free-standing (100) film of 8 cation layers cut from body-centred tetragonal (P42/mnm) AlN, indices in the a, b, c = 5.3, 5.3, 3.1 Å setting, adsorbate-free
functional: r2SCAN+rVV10
remark: not checked against measurements
average surface M–N_3c bond length: 1.79 Å
average q$_{Bader}$ of surface N bound to 3 cations: -2.35 e
average surface M–N_4c bond length: 1.88 Å
average q$_{Bader}$ of surface N bound to 4 cations: -2.42 e

gaseous ZnEt2, name: diethylzinc (DEZ)
functional: r2SCAN-D4//ωB97X-D3(BJ)
remark: this method's mean absolute error is over its lab check's limit
first vertical ionization energy: 8.28 eV

one Cu atom on free-standing graphene with a six-atom hole (one ring), where it lands, in a periodic sheet of 66 atoms
functional: r2SCAN+rVV10
work function of the face carrying the atom: 4.81 eV

Cl replacing Ni at the (111) twin boundary in NiSi with the MnP structure, A = 1.14 nm² per solute
functional: PBEsol
remark: not checked against measurements
energy change on moving the solute from a substitutional site in bulk NiSi to the most stable segregation site: -1.76 eV

4H-SiC (P63mc), Hg on Si's site, on the hexagonal site of Si, net spin 2 μB at charge 0 and 1 μB at charge -1
functional: r2SCAN
remark: the carrier changes its orbital on the way; such barriers missed their lab check, and real ones can be far lower
nonradiative hole capture barrier in the Marcus approximation, charge state -1 before capture: 0.30 eV

aqueous cleavage of the Ge-Si bond of Ge(OSiH3)(SiH3)2-SiH3 (a cluster model of SiGe under its native oxide) by F⁻, 3 additional explicit water molecules, 1 M etchant, associative mechanism
functional: LC-ωPBE-D3(BJ)/SMD//B3LYP-D4
remark: this method missed its lab check; the change with temperature is unreliable; ωB97M-V's barriers for Ge and SiGe are far above those from measured etch rates
per-bond log10 TST rate (rate in s⁻¹) for 1 M etchant at T = 80 °C: -12.9

acac loss from adsorbed RhO(acac), giving RhO* + acac*, on Rh(111), acac: acetylacetonate
functional: RPBE//rev-vdW-DF2
remark: this method puts whole depositions too far uphill
Δ$_r$E for separately adsorbed species: 0.99 eV

Si$_{0.5}$Ge$_{0.5}$(100)-(2×1) with the dangling bond of each dimer atom saturated by one H, reaction Si2H6 → SiH2(SiH3)* + H* (opening one of the surface's Si-Ge bonds), supercell area of 1.22 nm²
functional: rev-vdW-DF2//r2SCAN+rVV10
remark: not checked against measurements; one random arrangement of the alloy
final-state energy with products adsorbed, relative to reactants at infinite separation: -0.37 eV

gas-phase dissociative ionization e⁻ + ZrCpCl3 → ZrCl3 + Cp⁺ + 2 e⁻
functional: PBE0-D3(BJ)//ωB97X-D3(BJ)
remark: not checked against measurements
thermochemical threshold at 0 K: 12.42 eV

CH$_4$ on the (321) surface of molybdenum precovered with 5.4 carbon atoms per nm², A = 1.11 nm²
functional: optB88-vdW//rev-vdW-DF2
remark: the same calculation in rev-vdW-DF2 missed its lab check on clean surfaces; the surface itself rearranges; the layer rearranges into a lower form than its reference; the layer has a lower arrangement that the search missed; it binds differently on the clean surface
change in adsorbate binding energy from the clean surface (positive = weakened, negative = strengthened): -0.20 eV

Lu-doped polar orthorhombic Hf$_{0.5}$Zr$_{0.5}$O$_2$ (Pca2₁) with Lu on 6.25% of cation sites and charge-compensating vacancies on 1.56% of O sites, (111) thin film under 0% epitaxial strain, equal biaxial, one Hf$_{15}$Zr$_{15}$Lu$_2$O$_{63}$ SQS supercell, single-domain, Cartesian 1 along the longest lattice vector of the polar cell, 3 along +P with fluorite as the zero of polarization
functional: PBEsol
remark: not checked against measurements
stiffness matrix element C44: 80 GPa
stiffness matrix element C55: 79 GPa
stiffness matrix element C66: 114 GPa

gaseous LuBr, name: lutetium monobromide
functional: ωB97M-V without VV10//ωB97X-D3(BJ)
remark: not checked against measurements
mean static electronic polarizability volume α′: 16.6 Å^3

amorphous In-Ga-Zn oxide (In:Ga:Zn = 4:2:3), 96 O atoms, defect-free, quenched sample 3
functional: r2SCAN with semicore states
remark: such values missed their lab check; a learned potential made the glass
mean absolute ¹⁷O quadrupolar coupling constant C_Q over all sites: 3.49 MHz
magnitude of the ¹⁷O quadrupole coupling constant C_Q averaged over the 46 atoms with 3 metal nearest neighbors: 4.70 MHz
magnitude of the ¹⁷O quadrupole coupling constant C_Q averaged over the 50 atoms with 4 metal nearest neighbors: 2.37 MHz

polar Pca2₁ phase of ZrO$_2$ with 3.12 cat.% Te, zero pressure, one Zr$_{31}$TeO$_{64}$ SQS
functional: HSE06
remark: not checked against measurements
lattice constant a: 5.280 Å
unit-cell edge b: 5.065 Å
c-axis length: 5.089 Å

gas-phase bond fission of Sb(CF$_3$)Cl$_2$ yielding Sb(CF$_3$)Cl + Cl
functional: ωB97M-V//ωB97X-D3(BJ)
remark: not checked against measurements
bond dissociation energy at 0 K: 3.33 eV

amorphous Si$_3$N$_4$, surface groups: 4.3 NH$_2$/nm² + 4.3 NH/nm², reaction [CH2O3S]H* + RuO4 → [CH2O3S]ORuO2(OH)* at a full inhibitor layer of methanesulfonic acid (bound by MeSO3H + NH2* → CH3SO3* + NH3; 3.4 per nm²), less one molecule per cell,, supercell area of 1.16 nm²
functional: r2SCAN+rVV10
remark: not checked against measurements; an unconfirmed saddle; its edge-sharing tetrahedra may be unusually reactive; one patch of a glass that a learned potential made; the slab has a lower form
apparent activation energy relative to the separated reactants: 0.66 eV
E$_{TS}$ − E$_{IS}$, with the adsorbed state as initial state (IS): 1.37 eV

Σ5 (310) twin boundary in B20 CoSi
functional: PBEsol
remark: not checked against measurements
γ$_{GB}$: 1.215 J m⁻²

H-free amorphous silicon oxycarbide with 9 at.% C (Si$_{42}$C$_{10}$O$_{64}$ model), reaction Si-O + H2O → Si-OH + H-O of one molecule with one Si-O bond, for one representative 1.63 Å Si–O bond, attacked Si coordinated by 3 O and 1 C, leaving O by 2 Si, Si–O–Si angle 139°
functional: PBE0-D3(BJ) on r2SCAN+rVV10 geometries
remark: barely checked against measurements; the glass is a bond-switching model; other bonds change too; probably about 0.2 eV too low, to judge by coupled cluster on molecules; the highest of 3 saddles; includes the molecule's move from another atom, where it may react more easily
E$_{TS}$ − E(lowest state of the molecule beside the bond): 1.51 eV

a-SiO$_2$ with a surface OH coverage of 4.1 per nm², reaction O-H* + HfCl4 → O-HfCl3* + HCl at a full inhibitor layer of benzotriazole (bound by benzotriazole + OH* → C6H4N3* + H2O; 2.1 per nm²), less one molecule per cell,, 1.45 nm² slab cell, gas phase at 10 Pa
functional: transition-state theory on HSE06-D3(BJ)//r2SCAN+rVV10
remark: not checked against measurements; one patch of a glass that a learned potential made; the reference layer relaxed to a lower form; the slab has a lower form; with estimated vibrations
common logarithm of the net per-site reaction rate in s⁻¹ at 150 °C, competition from other reactions ignored: -1.8
common logarithm of the net per-site reaction rate in s⁻¹ at 250 °C, competition from other reactions ignored: 0.9
common logarithm of the net per-site reaction rate in s⁻¹ at 350 °C, competition from other reactions ignored: 1.3

reaction Ru(EtCp)(dmpd)(g) + 14 NH3(g) → Ru(s) + 14 HCN(g) + 24 H2(g), dmpd: 2,4-dimethylpentadienyl
functional: CCSD(T) with measured sublimation enthalpies
ΔH(298 K) of reaction: 24.46 eV

H$_2$PO$_4$⁻-assisted hydrolysis of the Si–N bond in Si(NH$_2$)$_2$(OH)-NHSiH$_3$ (a silicon nitride cluster model) in aqueous solution, 3 additional explicit water molecules, 1 M etchant, associative mechanism
functional: ωB97M-V/SMD//B3LYP-D4
remark: this method missed its lab check; probably overstates the barrier, as another protonated group would leave first; ωB97M-V's Si-N barriers are far below those from measured etch rates
gas-phase electronic component of the free-energy barrier at 25 °C: 109.8 kJ/mol
ΔΔG‡_solv (continuum model, 25 °C): -61.4 kJ/mol
vibrational zero-point term in the activation Gibbs energy at T = 25 °C: 0.5 kJ/mol
thermal enthalpy part of the Gibbs energy barrier at 25 °C: -2.7 kJ/mol
entropic contribution (−TΔS‡) to the Gibbs free energy of activation at 25 °C: 3.2 kJ/mol

orthorhombic Pca2_1 ZrO$_2$ with Gd and Si on 6.25% and 3.12% of the cation sites and compensating V_O on 1.56% of the O sites, zero pressure, one Zr$_{29}$Gd$_2$SiO$_{63}$ SQS
functional: LDA
remark: not checked against measurements; 4f levels left out
calculated VBM–CBM gap (counting any defect levels): 3.65 eV

SiF adsorbed on Si-terminated MnP-type RhSi(011) (axes b < a < c)
functional: rev-vdW-DF2
net Bader charge of the adsorbate: 0.35 e
change in work function due to adsorption of one adsorbate per 1.58 nm²: 0.14 eV
highest adsorbate normal-mode frequency (harmonic approximation): 826 1/cm

single gas-phase pair of neutral S and Hg atoms, sign convention: + for a positive Hg end, state: lowest found
functional: scalar-relativistic r2SCAN
dipole moment at R = 2.2 Å: 4.42 D
dipole moment at R = 2.4 Å: 1.40 D